{"formula": "amorphous phase of In-Ga-Zn-O with 2:3:1 cation stoichiometry", "case": "nearest metal to an H on metal at an O vacancy holding one H (charge +1)", "xc": "LAK on r²SCAN geometries", "remark": "such values missed their lab check; a learned potential made the glass; some sites include a lasting rearrangement of the glass", "mean abs(C_Q) of ⁷¹Ga for 6 sites with Ga as that atom [MHz]": 19.1, "smallest magnitude of the ⁷¹Ga quadrupole coupling constant C_Q over 6 sites where the metal is Ga [MHz]": 13.7, "max abs(C_Q) of ⁷¹Ga for 6 sites with Ga as that atom [MHz]": 27.9, "1σ spread in the absolute ⁷¹Ga quadrupole coupling constant C_Q across 6 sites where the atom is Ga [MHz]": 5.6}
{"formula": "a-InGaZnO4 at a low density of 5.53 g/cm³", "case": "metal atom (of those within 4 Å) whose 1s level changes most at interstitial H (charge +1)", "xc": "HSE06 on r²SCAN geometries", "remark": "such values missed their lab check; a learned potential made the glass; some sites include a lasting rearrangement of the glass", "mean abs(C_Q) of ⁷¹Ga for 10 sites with Ga as that atom [MHz]": 20.1, "smallest magnitude of the ⁷¹Ga quadrupole coupling constant C_Q over 10 sites where the metal is Ga [MHz]": 9.2, "max abs(C_Q) of ⁷¹Ga for 10 sites with Ga as that atom [MHz]": 30.0, "1σ spread in the absolute ⁷¹Ga quadrupole coupling constant C_Q across 10 sites where the atom is Ga [MHz]": 5.3}
{"formula": "amorphous phase of In-Ga-Zn-O with 2:1:2 cation stoichiometry", "case": "nearest metal to an H on metal at an O vacancy holding one H (charge +1)", "xc": "LAK on r²SCAN geometries", "remark": "such values missed their lab check; a learned potential made the glass", "mean abs(C_Q) of ⁷¹Ga for 6 sites with Ga as that atom [MHz]": 16.0, "smallest magnitude of the ⁷¹Ga quadrupole coupling constant C_Q over 6 sites where the metal is Ga [MHz]": 6.8, "max abs(C_Q) of ⁷¹Ga for 6 sites with Ga as that atom [MHz]": 26.0, "1σ spread in the absolute ⁷¹Ga quadrupole coupling constant C_Q across 6 sites where the atom is Ga [MHz]": 6.6}
{"formula": "amorphous phase of In-Ga-Zn-O with 1:4:1 cation stoichiometry", "case": "nearest metal to an H on metal at interstitial H (charge -1)", "xc": "r²SCAN", "remark": "such values missed their lab check; a learned potential made the glass; some sites include a lasting rearrangement of the glass; most sites probably have a lower form", "mean abs(C_Q) of ⁷¹Ga for 6 sites with Ga as that atom [MHz]": 19.3, "smallest magnitude of the ⁷¹Ga quadrupole coupling constant C_Q over 6 sites where the metal is Ga [MHz]": 10.5, "max abs(C_Q) of ⁷¹Ga for 6 sites with Ga as that atom [MHz]": 23.5, "1σ spread in the absolute ⁷¹Ga quadrupole coupling constant C_Q across 6 sites where the atom is Ga [MHz]": 5.2}